Simulation summary

HSE06 with spin–orbit coupling predicts that hexagonal NY (P6₃/mmc) has an intrinsic S at 900 K of -48 μV K⁻¹. PBEsol+U gives orthorhombic EuLiPSe₄ (Ama2) a max. longitudinal piezo coefficient e of 0.56 C/m2, a maximum longitudinal piezoelectric strain coefficient of 15.7 pC/N, a largest piezoelectric shear constant d of 32.6 pC/N, a magnitude of d_h of 3.2 pC/N, a longitudinal piezoelectric g constant maximised over direction of 149 mV m/N and a max. thickness-mode k² of 5.2 %. r²SCAN predicts that Li8NbO6 (P-1) (at 300 K) has a frequency at which the normalised accumulated lattice thermal conductivity for 100 nm crystallites reaches 50% of 99 1/cm and a frequency at which the normalised accumulated lattice thermal conductivity for 100 nm crystallites reaches 90% of 335 1/cm. r²SCAN gives orthorhombic B₄S₇Sr (Pmn2₁) (temp. 600 K) a 50% thermal conductivity accumulation frequency of 107 1/cm and a 90% thermal conductivity accumulation frequency of 332 1/cm.